First-principles data

When W substituting for Si at the C core of the Lomer edge dislocation in silicon carbide (SiC) (F-43m) (Burgers vector 1/2⟨110⟩, line along ⟨110⟩, glide plane (001), core structure: 5/7 ring, one defect per 12.3 Å of line) is calculated with r2SCAN (remark: the crystal between the cell's cores is strongly sheared), the distance from W to its nearest atom (at the core, charge +1) is 2.01 Å, the Löwdin charge of W (at the core, charge +1) is 1.22 e, the Hirshfeld moment of W (at the core, charge +1) is 0.71 μB, the distance of its best site from the core's centre (charge +1) is 3.1 Å and the excess Voronoi volume of its best site in the clean core (charge +1) is 19.8 %.

We ran r2SCAN on an extra W atom in borosilicate glass with four B to 15 Si (charge +1, mean over cells' lowest sites) (remark: this method missed its lab check; the glass is a bond-switching model) and found that its distance from W to its nearest atom is 1.74 Å.